Calculated properties

NbSi2AsP3 [R3m] was studied in r²SCAN+rVV10, where its ρ_calc equals 3.76 g cm⁻³, its formation energy with respect to competing phases equals 71 meV atom⁻¹, its cohesive energy equals 4.66 eV per atom and its N(E_F) equals 0.28 per eV per atom.

In experiments on CeC2 (I4/mmm), the density is 5.56 g/cm³ (X-ray density). tetragonal CeC2 [I4/mmm] (non-spin-polarized) was studied in r2SCAN meta-GGA, where its ρ_calc equals 6.10 g cm⁻³, its cohesive energy equals 6.68 eV per atom and its N(E_F) equals 1.128 per eV per atom.

Within DFT (PBEsol), cubic antiperovskite AuCa3N is found to have a ρ_calc of 5.08 g cm⁻³, a formation energy with respect to competing phases of 30 meV atom⁻¹ and a N(E_F) of 0.49 per eV per atom.

Ti2TaB4 [Imm2] was studied in r2SCAN meta-GGA, where its ρ_calc equals 7.69 g cm⁻³, its formation energy with respect to competing phases equals 1 meV atom⁻¹, its cohesive energy equals 7.01 eV per atom and its N(E_F) equals 0.26 per eV per atom.

Within r²SCAN+rVV10, InGeAsS [P3m1] is found to have a ρ_calc of 4.84 g cm⁻³ and a cohesive energy of 3.56 eV per atom.

Within r²SCAN+rVV10, AlZr2Si [Amm2] is found to have a ρ_calc of 5.28 g cm⁻³, a formation energy with respect to competing phases of 29 meV atom⁻¹, a cohesive energy of 5.92 eV per atom and a N(E_F) of 0.48 per eV per atom.

Experimentally, MgPo (P63/mmc) has a density of 6.7 g/cm³ (NiAs type, calculated from lattice parameters). NiAs-type MgPo was studied in r²SCAN+rVV10, where its ρ_calc equals 6.80 g cm⁻³ and its cohesive energy equals 2.85 eV per atom.

Within r2SCAN meta-GGA, Zr2MgN3 [I4/mmm] is found to have a ρ_calc of 5.94 g cm⁻³, a formation energy with respect to competing phases of 23 meV atom⁻¹, a cohesive energy of 6.30 eV per atom and a N(E_F) of 0.17 per eV per atom.

Ta3MgB8 [P6/mmm] was studied in r2SCAN meta-GGA, where its ρ_calc equals 9.95 g cm⁻³, its formation energy with respect to competing phases equals 55 meV atom⁻¹, its cohesive energy equals 6.89 eV per atom and its N(E_F) equals 0.20 per eV per atom.

Within r²SCAN+rVV10, HgW3Ti6 [R3m] is found to have a ρ_calc of 10.59 g cm⁻³, a formation energy with respect to competing phases of 139 meV atom⁻¹, a cohesive energy of 5.50 eV per atom and a N(E_F) of 0.77 per eV per atom.

BeGaNS [P3m1] was studied in r2SCAN meta-GGA, where its ρ_calc equals 4.08 g cm⁻³, its formation energy with respect to competing phases equals 69 meV atom⁻¹ and its cohesive energy equals 4.48 eV per atom.

Within r2SCAN meta-GGA, Ni2H [Pnnm] is found to have a ρ_calc of 8.53 g cm⁻³, a formation energy with respect to competing phases of 55 meV atom⁻¹, a cohesive energy of 3.84 eV per atom and a N(E_F) of 1.25 per eV per atom.